The N_{P} defect (site 3 of 3) in monoclinic Ga₈P₃As₅ (Cm) (1 in every 6 substituted) was studied in r²SCAN, where its calculated maximum gap around the Fermi energy equals 0.214 eV and its calculated HOMO-LUMO gap equals 0.214 eV.
In the lab, BiNa3 (P63/mmc) shows a formation enthalpy of -191 kJ/mol. trigonal BiNa₃ (P3̄c1) was studied in HSE, where its formation energy equals -0.46 eV/atom.
Within r2SCAN+SOC, a (101̄0)-oriented hexagonal PdScP surface (P6̄2m) (film 22.6 angstroms in thickness) is found to have a DOS near EF (about ±0.2 eV) of 0.364 states/eV per atom.
Within r²SCAN, a (101)-oriented tetragonal NbSc₂Si₂ surface (P4/mbm) (film 13.0 angstroms in thickness) is found to have a specific surface energy of 2.03 J/m2.
Within r²SCAN, La4CoPd (P2/m) (remark: doubtful: it includes the strain energy of another functional's geometry) is found to have a mixing enthalpy with respect to R3̄m La₂Pd and R3̄m La₂Co of -21.76 meV atom⁻¹.
cubic Mo₂Ta (Fd3̄m) was studied in PBEsol+DMFT, where its calculated VBM–CBM gap equals 0.00 eV.
Within HSE, the Rh_{Co} defect in rhombohedral CoAuS₂ (R3̄m) (1 in every 7 substituted) is found to have a calculated maximum gap around the Fermi energy of 1.308 eV and a calculated HOMO-LUMO gap of 1.308 eV.
As measured, BaB6 (Pm-3m) has a work function of 3.45 eV (Richardson constant 16 A/cm2K2). Within GGA-PBEsol, the (110) surface of BaB6 (Pm-3m) (15.0 Å film) is found to have an E_vac − EF of 4.64 eV.